Na₃AlP₃O₉N [P2₁3, #198] / r2SCAN / electron DOS effective mass: 0.51 m_e / N_C (300 K): 9.2e+18 cm⁻³ / energy separation between the two lowest conduction bands: 1.67 eV / hole effective mass m_h*: 25 m_e / hole density-of-states effective mass: 21 m_e / hole effective density of states (Nv) at 300 K: 2.4e+21 cm⁻³